{"formula": "ilmenite-type LiNbO3", "sg": "R-3", "case": "at 4 GPa", "xc": "PET-OMAD-S (machine-learned potential)", "lowest zone-center optical phonon frequency (negative if imaginary) [1/cm]": 169.8}
{"formula": "ZnSnO3", "sg": "R32", "case": "+1.2% biaxial strain in the (0001) plane", "experimental value": "ZnSnO3 (phase not stated): band gap 3.5 eV (1e+20 carriers per cm³)", "xc": "GLLB-SC", "computed band gap Eg [eV]": 2.66}
{"formula": "tetragonal Si3C2Sn", "sg": "I-4m2", "case": "pressure: 20 GPa", "xc": "DFT-PBE", "computed band gap Eg [eV]": 0.00}
{"formula": "monoclinic Ge2BiSb3Te8", "sg": "Cm", "xc": "DFT-PBE", "remark": "doubtful: it includes the strain energy of another functional's geometry", "E_f [eV per atom]": 0.03}